Computed values

Compound & Symmetry & Case & Functional & VBM depth below vacuum [eV] \\
\hline
Fe10 O11(1 0 0) surface & P-1 & O-terminated, with Fe and FeO beneath, from the bulk band edges & r2SCAN+U & 4.26 \\